decomposition of adsorbed cyclo[C(CCH)CCHCHCHCH] to adsorbed cyclo[C(C)CCHCHCHCH] and adsorbed CH on Ru(101̄5) by rev-vdW-DF2 -> C···C distance in the TS, breaking bond 2.06 Å, ν_imag of the transition state (magnitude, slab frozen) 351 1/cm, Q_ads^TS (Bader, net) -1.38 e, zero-point energy correction to the forward activation energy -0.06 eV
the reaction CH3CH* → CH3* + CH* on Ni-terminated δ-Ni2Si(100) (axes b < a < c) by rev-vdW-DF2 -> C···C distance in the TS, breaking bond 2.07 Å, ν_imag of the transition state (magnitude, slab frozen) 350 1/cm, Q_ads^TS (Bader, net) -0.96 e, zero-point energy correction to the forward activation energy -0.08 eV
surface reaction cyclo[CH₂CHCHCHCHCH](ads) → CH₂CHCHCHCHCH(ads) on Cu(111) by rev-vdW-DF2 -> C···C distance in the TS, breaking bond 2.25 Å, ν_imag of the transition state (magnitude, slab frozen) 380 1/cm, Q_ads^TS (Bader, net) -0.60 e, zero-point energy correction to the forward activation energy -0.13 eV
the reaction CHCHCHC* → CHCHC* + CH* on Si-terminated Mo3Si(110) by rev-vdW-DF2 -> C···C distance in the TS, breaking bond 2.03 Å, ν_imag of the transition state (magnitude, slab frozen) 426 1/cm, Q_ads^TS (Bader, net) -2.67 e, zero-point energy correction to the forward activation energy -0.08 eV
decomposition of adsorbed cyclo[C(CCO)CCHCHCH] to adsorbed cyclo[C(C)CCHCHCH] and adsorbed CO on Rh(211) by rev-vdW-DF2 -> C···C distance in the TS, breaking bond 1.85 Å, ν_imag of the transition state (magnitude, slab frozen) 426 1/cm, Q_ads^TS (Bader, net) -0.88 e, zero-point energy correction to the forward activation energy -0.05 eV
the reaction CCCC* → CCC* + C* on Al/Co-terminated CoAl(110) by rev-vdW-DF2 -> C···C distance in the TS, breaking bond 2.00 Å, ν_imag of the transition state (magnitude, slab frozen) 366 1/cm, Q_ads^TS (Bader, net) -2.97 e, zero-point energy correction to the forward activation energy -0.06 eV
decomposition of adsorbed CCHCH₂CC to adsorbed CCH₂CHC and adsorbed atomic carbon on the Ir(111) surface by rev-vdW-DF2 -> C···C distance in the TS, breaking bond 1.97 Å, ν_imag of the transition state (magnitude, slab frozen) 509 1/cm, Q_ads^TS (Bader, net) -0.87 e, zero-point energy correction to the forward activation energy -0.06 eV
ring opening of adsorbed cyclo[CCHCHCHCHCH] to adsorbed CHCHCHCHCCH on the mixed N/Ti-terminated TiN(100) surface by rev-vdW-DF2 -> C···C distance in the TS, breaking bond 2.27 Å, ν_imag of the transition state (magnitude, slab frozen) 343 1/cm, Q_ads^TS (Bader, net) -1.21 e, zero-point energy correction to the forward activation energy -0.21 eV
the reaction CH3C* → CH3* + C* on Al/Ni-terminated NiAl(110) by rev-vdW-DF2 -> C···C distance in the TS, breaking bond 2.15 Å, ν_imag of the transition state (magnitude, slab frozen) 377 1/cm, Q_ads^TS (Bader, net) -1.67 e, zero-point energy correction to the forward activation energy -0.07 eV
the reaction C2H2* → 2 CH* on Mo(111) by rev-vdW-DF2 (remark: the saddle has no imaginary mode on a rigid slab) -> C···C distance in the TS, breaking bond 3.04 Å, Q_ads^TS (Bader, net) -1.85 e, zero-point energy correction to the forward activation energy -0.08 eV
CHCHCH(ads) → C₂H₂(ads) + CH(ads) on mixed-terminated (Al/Ir) IrAl(110) by rev-vdW-DF2 (remark: a much lower path may exist) -> C···C distance in the TS, breaking bond 2.13 Å, ν_imag of the transition state (magnitude, slab frozen) 145 1/cm, Q_ads^TS (Bader, net) -1.17 e, zero-point energy correction to the forward activation energy -0.10 eV
splitting of surface-bound C₂H₄ into 2 surface-bound CH₂ fragments on silicon-terminated CoSi₂(111) by rev-vdW-DF2 (remark: the barrier may be too low, as DFT didn't follow the whole path) -> C···C distance in the TS, breaking bond 2.18 Å, ν_imag of the transition state (magnitude, slab frozen) 268 1/cm, Q_ads^TS (Bader, net) -1.41 e, zero-point energy correction to the forward activation energy -0.06 eV